[PET-OMat-S (machine-learned potential)] NbRuFeIn (space group F-43m, No. 216): E_f = -0.1 eV atom⁻¹
[r2SCAN] CaScSb2 (space group I4/mmm, No. 139), +3.6% biaxial strain in the (001) plane: average DOS within approximately ±0.2 eV of the Fermi level = 0.662 states/eV per atom, strain energy per atom = 18.80 meV atom⁻¹, average in-plane stress (tensile positive) = 2.675 GPa